Relaxed structures from a DFT study of Zn on Al's site at the Al core of the 30° Shockley partial in AlAs (F-43m)

They can include metastable forms and reference structures, such as a clean host or a free molecule. Learned potentials proposed many of the starting structures, and made any amorphous part.

The defect in the dipole's cell (Al287As288Zn, charge -1), relaxed in r2SCAN:
576
Lattice="21.4726 -19.6914 0.9582 20.3661 19.6914 -0.876 0 0 16.0645" pbc="T T T"
As 12.511 9.423 -0.373
Al 14.849 10.236 -0.25
Al 28.769 10.233 -0.309
As 17.217 6.143 -0.202
As 24.187 6.13 -0.172
Al 26.503 6.94 -0.225
Al 19.543 6.953 -0.169
As 19.513 9.41 -0.183
As 26.465 9.4 -0.231
Al 21.834 10.223 -0.178
As 14.874 12.696 -0.224
Al 24.147 13.498 -0.173
As 21.947 2.855 -0.089
Al 17.287 3.688 -0.135
Al 24.263 3.67 -0.112
As 21.833 12.683 -0.142
Al 17.206 13.516 -0.149
As 17.271 15.973 -0.059
As 24.169 15.958 -0.096
Al 15.236 0.418 0.041
Al 22.069 0.398 0.033
Al 19.601 16.808 -0.038
As 12.991 -0.459 0.128
Al 26.913 -2.854 0.233
Al 13.013 -2.923 0.283
As 29.341 -6.95 0.387
As 31.702 -3.594 0.376
Al 10.742 -6.31 0.468
Al 31.67 -6.068 0.476
As 10.776 -3.896 0.473
As 8.399 -7.014 0.597
Al 6.1 -2.899 0.715
Al 34.063 -2.782 0.824
As 6.15 -0.425 0.855
Al 3.909 0.445 0.961
As 41.278 -0.421 1.068
Al 38.971 0.405 1.135
As 34.182 -0.367 1.201
As 4.235 2.889 1.21
Al 6.593 3.69 1.276
As 6.652 6.15 1.376
Al 34.517 3.747 1.476
As 34.588 6.202 1.514
As 32.246 2.988 1.635
Al 8.998 6.942 1.557
Al 11.345 10.275 1.612
As 11.439 2.822 1.667
As 13.706 6.142 1.711
Al 29.961 7.001 1.664
As 29.936 9.452 1.68
As 9.596 -0.613 1.761
Al 13.763 3.684 1.787
Al 27.738 3.67 1.835
As 20.707 6.133 1.846
As 27.666 6.137 1.774
Al 23.028 6.945 1.836
Al 16.039 6.958 1.793
As 16.021 9.416 1.77
As 22.992 9.404 1.826
Al 18.35 10.232 1.823
Al 25.309 10.215 1.786
As 25.298 12.674 1.818
As 30.092 -0.438 1.933
As 18.457 2.862 1.895
As 25.425 2.856 1.899
Al 20.779 3.676 1.907
As 18.363 12.691 1.859
Al 20.685 13.511 1.876
Al 23.056 16.804 1.939
As 23.255 -0.421 2.042
Al 25.569 0.397 2.011
As 20.738 15.971 1.962
As 16.303 -0.414 2.104
Al 11.785 0.407 2.057
Al 18.608 0.409 2.057
As 18.757 -16.82 2.211
Al 21.066 -15.989 2.173
As 21.14 -13.528 2.25
As 21.078 -3.69 2.183
Al 16.436 -2.871 2.213
Al 23.398 -2.874 2.186
Al 16.523 -12.689 2.31
Al 23.46 -12.708 2.258
As 16.531 -10.231 2.335
As 23.487 -10.248 2.285
Al 18.842 -9.42 2.289
Al 25.813 -9.432 2.328
As 18.821 -6.962 2.271
As 25.805 -6.975 2.299
Al 21.137 -6.147 2.253
As 14.137 -3.706 2.311
As 28.093 -3.699 2.276
Al 30.411 -2.809 2.298
Al 14.178 -6.167 2.354
Al 28.133 -6.147 2.37
Al 9.563 -3.015 2.4
Zn 32.203 0.658 2.375
As 30.494 -10.274 2.471
Al 11.892 -9.455 2.468
As 11.878 -7.004 2.5
As 32.837 -6.942 2.517
Al 7.239 -6.207 2.616
Al 35.18 -6.148 2.732
As 7.253 -3.754 2.672
Al 7.5 0.417 2.742
As 35.236 -3.694 2.817
Al 37.582 -2.873 2.913
As 2.842 -0.422 2.978
Al 0.548 0.419 3.036
As 37.797 -0.42 3.116
Al 35.466 0.366 3.177
As 7.818 2.828 3.269
As 35.655 2.852 3.439
Al 33.426 6.988 3.54
Al 10.187 3.597 3.608
As 10.18 6.079 3.594
As 12.512 9.42 3.644
Al 31.168 3.799 3.653
As 31.1 6.246 3.669
Al 12.51 6.947 3.697
Al 28.779 10.243 3.703
As 28.899 2.849 3.828
As 14.942 2.859 3.834
As 17.211 6.134 3.815
As 24.193 6.133 3.842
Al 19.539 6.949 3.848
Al 26.508 6.951 3.784
As 19.515 9.409 3.832
As 26.471 9.412 3.783
Al 14.847 10.24 3.767
Al 21.837 10.226 3.838
As 14.866 12.702 3.794
Al 24.162 13.508 3.842
As 21.949 2.857 3.923
Al 17.277 3.677 3.885
Al 24.262 3.673 3.898
As 21.845 12.688 3.872
Al 17.198 13.517 3.869
As 24.217 15.975 3.917
Al 22.095 0.401 4.038
Al 29.011 0.364 3.952
As 17.255 15.976 3.961
Al 19.583 16.806 3.981
As 19.793 -0.419 4.057
As 26.69 -0.42 4.056
Al 15.082 0.411 4.079
As 22.221 -16.81 4.174
Al 17.583 -16.002 4.231
Al 24.548 -15.981 4.184
As 17.605 -3.696 4.216
As 24.572 -3.697 4.216
Al 19.913 -2.874 4.183
Al 26.898 -2.866 4.246
As 12.745 -0.427 4.193
As 17.665 -13.532 4.302
As 24.625 -13.521 4.269
Al 19.976 -12.709 4.265
Al 26.957 -12.705 4.333
As 19.998 -10.245 4.294
As 26.994 -10.241 4.349
Al 22.317 -9.427 4.29
As 15.351 -6.975 4.346
As 22.303 -6.968 4.27
Al 17.659 -6.153 4.281
Al 24.628 -6.153 4.293
Al 12.955 -2.882 4.304
As 13.067 -10.256 4.445
Al 15.371 -9.431 4.355
As 29.344 -6.946 4.402
As 31.699 -3.583 4.38
Al 29.33 -9.418 4.455
Al 10.687 -6.15 4.492
Al 31.673 -6.063 4.49
As 10.643 -3.657 4.505
As 8.392 -6.993 4.612
Al 6.172 -2.898 4.726
Al 34.076 -2.838 4.827
As 6.436 -0.431 4.821
Al 32.274 0.666 4.847
Al 4.093 0.415 4.947
As 41.21 -0.421 5.096
Al 38.907 0.412 5.159
As 4.266 2.872 5.217
As 34.42 -0.44 5.257
Al 6.612 3.68 5.274
As 6.662 6.144 5.38
Al 34.558 3.743 5.473
As 34.59 6.197 5.531
Al 9.003 6.941 5.566
Al 11.345 10.276 5.627
As 11.395 2.792 5.708
As 32.276 2.992 5.662
As 13.694 6.123 5.731
Al 29.952 7.011 5.687
As 29.933 9.459 5.701
Al 13.739 3.658 5.812
Al 27.726 3.675 5.813
As 27.659 6.141 5.787
Al 16.03 6.948 5.808
Al 23.029 6.943 5.849
As 16.018 9.409 5.783
As 22.992 9.402 5.841
Al 18.348 10.227 5.837
Al 25.307 10.211 5.802
As 25.293 12.668 5.839
As 18.463 2.862 5.908
As 25.415 2.857 5.911
Al 20.783 3.675 5.921
As 20.709 6.132 5.861
As 18.365 12.687 5.87
Al 20.688 13.51 5.887
Al 23.062 16.81 5.94
As 30.279 -0.359 5.975
Al 18.622 0.408 6.04
Al 25.529 0.398 6.038
As 20.745 15.971 5.966
As 16.323 -0.421 6.057
As 23.227 -0.425 6.072
As 18.741 -16.816 6.225
Al 21.056 -15.986 6.189
As 21.074 -3.693 6.206
Al 16.437 -2.877 6.212
Al 23.392 -2.877 6.205
As 21.136 -13.524 6.266
Al 16.526 -12.692 6.324
Al 23.456 -12.699 6.275
As 23.489 -10.239 6.301
Al 18.841 -9.422 6.308
Al 25.818 -9.421 6.346
As 18.818 -6.964 6.293
As 25.817 -6.96 6.315
Al 21.135 -6.15 6.273
As 14.138 -3.714 6.289
As 28.121 -3.667 6.286
Al 30.45 -2.782 6.319
Al 11.654 0.392 6.275
As 16.529 -10.234 6.357
As 11.88 -7.009 6.447
Al 14.182 -6.172 6.353
Al 28.149 -6.127 6.383
As 30.496 -10.275 6.485
Al 11.892 -9.459 6.451
As 32.835 -6.94 6.532
Al 7.234 -6.218 6.644
Al 9.535 -3.011 6.637
As 7.23 -3.77 6.726
Al 35.177 -6.149 6.757
As 35.223 -3.691 6.856
Al 37.573 -2.874 6.939
As 2.871 -0.414 6.922
Al 0.569 0.42 7.002
Al 7.367 0.443 6.963
As 37.77 -0.417 7.176
As 9.539 -0.604 7.258
Al 35.461 0.428 7.295
As 7.78 2.863 7.306
As 35.662 2.889 7.473
Al 10.164 3.614 7.639
As 10.172 6.092 7.612
Al 33.423 6.997 7.555
Al 31.127 3.757 7.665
As 31.107 6.212 7.674
Al 12.507 6.949 7.713
As 12.512 9.423 7.658
Al 28.768 10.233 7.722
As 14.965 2.861 7.847
As 28.856 2.881 7.836
As 17.217 6.142 7.83
Al 26.502 6.94 7.803
As 19.513 9.41 7.848
As 26.464 9.4 7.801
Al 14.85 10.235 7.781
As 14.876 12.695 7.806
Al 29.03 0.427 7.917
As 21.946 2.855 7.943
Al 17.287 3.688 7.897
Al 24.262 3.671 7.916
As 24.186 6.13 7.86
Al 19.543 6.952 7.862
Al 21.835 10.223 7.853
As 21.834 12.683 7.889
Al 17.208 13.513 7.881
Al 24.147 13.498 7.858
As 24.17 15.958 7.935
As 26.722 -0.411 8.041
As 17.274 15.972 7.969
Al 19.606 16.807 7.993
As 19.755 -0.416 8.082
Al 15.236 0.418 8.073
Al 22.067 0.399 8.065
As 22.227 -16.81 8.18
Al 24.556 -15.983 8.186
As 17.587 -3.69 8.235
As 24.582 -3.69 8.23
Al 19.899 -2.872 8.2
As 12.991 -0.459 8.16
Al 17.601 -15.992 8.255
As 17.667 -13.526 8.321
As 24.628 -13.523 8.276
Al 19.979 -12.706 8.284
Al 26.963 -12.714 8.342
As 20.002 -10.243 8.311
Al 22.321 -9.425 8.307
As 22.309 -6.965 8.286
Al 17.648 -6.15 8.299
Al 24.634 -6.147 8.308
Al 13.013 -2.924 8.316
Al 26.91 -2.86 8.257
As 26.995 -10.248 8.363
Al 15.36 -9.428 8.372
As 15.335 -6.968 8.365
As 29.34 -6.948 8.418
As 31.69 -3.594 8.406
As 13.046 -10.234 8.461
Al 29.329 -9.422 8.469
Al 10.742 -6.31 8.5
Al 31.671 -6.074 8.509
As 10.776 -3.897 8.506
As 8.399 -7.014 8.629
Al 6.101 -2.899 8.746
Al 34.045 -2.815 8.859
As 6.151 -0.425 8.886
Al 3.911 0.446 8.992
As 41.283 -0.422 9.1
Al 38.98 0.41 9.161
As 4.236 2.89 9.241
As 34.21 -0.373 9.257
Al 6.594 3.691 9.307
As 6.653 6.151 9.408
Al 34.543 3.742 9.509
As 34.582 6.195 9.546
Al 8.998 6.942 9.589
Al 11.346 10.273 9.644
As 11.439 2.822 9.7
As 32.234 3.021 9.672
As 13.706 6.142 9.743
Al 29.954 7.005 9.694
As 29.935 9.454 9.713
As 9.596 -0.613 9.793
Al 13.763 3.683 9.819
As 27.662 6.14 9.807
Al 16.039 6.957 9.825
As 16.022 9.415 9.801
Al 25.308 10.215 9.818
As 25.297 12.674 9.85
As 18.457 2.862 9.927
As 25.42 2.858 9.931
Al 20.778 3.676 9.939
Al 27.729 3.676 9.864
As 20.707 6.133 9.878
Al 23.027 6.946 9.868
As 22.992 9.405 9.858
Al 18.351 10.231 9.855
As 18.365 12.69 9.891
Al 20.687 13.51 9.908
As 30.077 -0.428 9.963
Al 25.563 0.4 10.044
As 20.74 15.97 9.993
Al 23.058 16.804 9.971
As 16.301 -0.414 10.136
As 23.252 -0.421 10.075
Al 11.785 0.407 10.089
Al 18.606 0.409 10.089
As 18.759 -16.817 10.242
Al 21.071 -15.987 10.204
As 21.078 -3.691 10.216
Al 16.436 -2.872 10.245
Al 23.397 -2.875 10.219
As 21.141 -13.526 10.282
Al 16.522 -12.695 10.342
Al 23.462 -12.706 10.29
As 23.489 -10.245 10.318
Al 18.84 -9.423 10.321
As 18.82 -6.964 10.303
As 25.81 -6.968 10.332
Al 21.137 -6.148 10.285
As 14.137 -3.706 10.343
As 28.097 -3.686 10.308
Al 30.424 -2.827 10.346
Al 32.213 0.668 10.347
As 16.528 -10.236 10.367
Al 25.816 -9.427 10.361
Al 14.178 -6.168 10.386
Al 28.14 -6.142 10.403
Al 9.562 -3.014 10.432
As 30.495 -10.273 10.503
Al 11.892 -9.456 10.5
As 11.878 -7.004 10.532
As 32.839 -6.942 10.549
Al 7.238 -6.205 10.648
As 7.252 -3.753 10.704
Al 35.184 -6.153 10.762
As 35.24 -3.695 10.848
Al 7.5 0.417 10.774
Al 37.593 -2.883 10.944
As 2.847 -0.422 11.009
As 37.822 -0.429 11.146
Al 0.554 0.42 11.066
Al 35.515 0.371 11.247
As 7.818 2.828 11.301
As 35.664 2.855 11.479
Al 10.187 3.596 11.641
As 10.181 6.079 11.626
Al 33.43 6.989 11.578
Al 31.147 3.818 11.718
As 31.099 6.256 11.699
Al 12.511 6.945 11.729
As 12.512 9.419 11.676
Al 28.777 10.247 11.734
As 17.211 6.134 11.848
Al 26.505 6.953 11.819
As 26.47 9.413 11.816
Al 14.848 10.237 11.798
As 14.869 12.699 11.824
As 14.942 2.859 11.867
As 28.888 2.858 11.864
Al 17.276 3.677 11.917
Al 24.26 3.675 11.932
As 24.191 6.135 11.874
Al 19.539 6.949 11.88
As 19.515 9.409 11.865
Al 21.837 10.226 11.871
As 21.845 12.688 11.905
Al 17.201 13.514 11.901
Al 24.162 13.508 11.875
As 24.217 15.975 11.95
Al 28.998 0.378 12.013
As 21.948 2.858 11.956
As 17.259 15.972 11.995
Al 19.587 16.805 12.013
As 19.79 -0.419 12.089
As 26.688 -0.42 12.086
Al 15.082 0.411 12.112
Al 22.091 0.402 12.071
As 22.223 -16.809 12.206
Al 24.55 -15.98 12.215
As 17.605 -3.696 12.249
As 24.575 -3.695 12.25
Al 19.912 -2.874 12.215
As 12.745 -0.427 12.225
Al 17.597 -15.998 12.265
As 17.665 -13.53 12.336
As 24.626 -13.52 12.301
Al 19.978 -12.708 12.298
As 19.998 -10.244 12.326
Al 22.318 -9.426 12.322
As 22.304 -6.966 12.302
Al 17.659 -6.153 12.313
Al 24.63 -6.151 12.327
Al 12.955 -2.882 12.336
Al 26.901 -2.866 12.287
Al 26.958 -12.703 12.365
As 26.995 -10.239 12.382
Al 15.371 -9.432 12.388
As 15.351 -6.976 12.378
As 29.345 -6.943 12.435
As 31.707 -3.585 12.421
As 13.067 -10.256 12.477
Al 29.33 -9.417 12.487
Al 10.687 -6.149 12.524
Al 31.677 -6.07 12.524
As 10.643 -3.657 12.537
As 8.391 -6.99 12.643
Al 6.172 -2.898 12.758
Al 34.088 -2.844 12.866
As 6.437 -0.431 12.853
Al 32.289 0.667 12.938
Al 4.094 0.415 12.98
As 41.22 -0.423 13.126
Al 38.922 0.413 13.197
As 4.266 2.872 13.249
As 34.434 -0.442 13.295
Al 6.612 3.68 13.307
As 6.662 6.144 13.412
Al 34.568 3.742 13.52
As 34.59 6.197 13.568
Al 9.002 6.941 13.598
As 11.395 2.792 13.741
As 32.277 3.001 13.699
Al 29.948 7.017 13.724
As 29.932 9.464 13.73
Al 11.345 10.274 13.659
Al 13.739 3.658 13.845
As 13.694 6.123 13.764
As 27.658 6.143 13.82
Al 16.03 6.948 13.841
As 16.018 9.409 13.816
Al 25.307 10.211 13.836
As 18.463 2.862 13.941
As 25.414 2.859 13.944
Al 27.724 3.678 13.864
As 20.709 6.133 13.894
Al 23.029 6.944 13.884
As 22.991 9.402 13.874
Al 18.348 10.227 13.87
As 18.365 12.687 13.904
As 25.292 12.668 13.872
Al 20.687 13.51 13.92
As 30.28 -0.36 14.008
Al 20.783 3.676 13.955
As 20.744 15.971 14
Al 23.061 16.809 13.973
As 16.323 -0.42 14.089
As 23.226 -0.424 14.101
Al 18.622 0.409 14.073
Al 25.528 0.4 14.077
Al 21.06 -15.985 14.222
As 21.074 -3.693 14.238
Al 16.437 -2.877 14.244
Al 23.392 -2.877 14.24
As 18.745 -16.815 14.26
As 21.138 -13.523 14.298
Al 23.458 -12.698 14.307
As 23.49 -10.237 14.333
Al 18.841 -9.422 14.34
As 18.818 -6.963 14.325
As 25.82 -6.958 14.348
Al 21.135 -6.149 14.305
As 14.139 -3.713 14.321
As 28.126 -3.662 14.323
Al 11.654 0.392 14.307
Al 16.527 -12.692 14.361
As 16.53 -10.233 14.39
Al 25.819 -9.419 14.379
Al 14.182 -6.172 14.386
Al 28.152 -6.125 14.42
Al 30.46 -2.788 14.367
As 30.496 -10.275 14.517
Al 11.892 -9.458 14.484
As 11.88 -7.008 14.478
As 32.836 -6.943 14.566
Al 7.233 -6.218 14.677
Al 9.534 -3.011 14.669
Al 35.179 -6.152 14.788
As 7.229 -3.77 14.759
As 35.229 -3.699 14.889
Al 37.576 -2.874 14.971
As 2.871 -0.414 14.955
Al 0.569 0.42 15.037
Al 7.367 0.443 14.996
As 37.78 -0.419 15.199
As 9.539 -0.604 15.291
As 7.779 2.862 15.339
Al 35.468 0.414 15.364
As 35.665 2.885 15.514
As 10.172 6.092 15.645
Al 33.422 7 15.594
Al 10.164 3.614 15.671
Al 31.139 3.758 15.736
As 31.107 6.216 15.7
Al 12.507 6.95 15.746
As 14.965 2.861 15.88
As 28.864 2.877 15.871
Al 29.048 0.42 15.988
As 19.756 -0.416 16.114
As 26.727 -0.407 16.068
As 22.227 -16.811 16.213
Al 24.556 -15.983 16.219
Al 19.899 -2.871 16.232
Al 17.598 -15.993 16.29
As 24.628 -13.523 16.308
Al 19.98 -12.705 16.316
As 20.003 -10.243 16.343
Al 22.321 -9.424 16.34
As 22.309 -6.965 16.318
Al 17.648 -6.148 16.331
Al 24.634 -6.146 16.341
As 17.587 -3.689 16.267
As 24.585 -3.689 16.262
As 17.67 -13.526 16.355
Al 26.962 -12.715 16.374
As 26.995 -10.249 16.395
Al 15.36 -9.426 16.405
As 15.336 -6.966 16.397
As 13.047 -10.231 16.493
Al 29.329 -9.422 16.501
